Simulation summary

ZrTa4C5 [C2/m, monoclinic], Ti substituting for Ta (site 2 of 2), 1/12 substitution / DFT (r2SCAN) / ΔE_sub: -0.90 eV
ordered YAl1.5In1.5N4 [Cmm2, orthorhombic] / PET-OMAD-S (machine-learned potential) / formation energy from the elements: -0.86 eV per atom
Ta2NbC3 [Immm] / DFT-PBE / a-axis lattice constant: 3.166 angstrom / cell length b: 4.482 angstrom / cell length c: 9.507 angstrom
C [Fd-3m, cubic], (110) surface, 13.8 Å film with H-terminated surfaces / DFT (LDA) / theoretical electronic band gap: 2.06 eV [measured: bulk C (diamond, Fd-3m): band gap = 5.47 eV (300 K)]